Simulation summary

Formula	Symmetry	Method	Remark	Formation enthalpy [eV/atom]
NiSrSiN	P4/nmm	OFR2	doubtful: it includes the strain energy of another functional's geometry	-0.9
In2GaBSb3P	Pmm2	PBEsol	-	0.1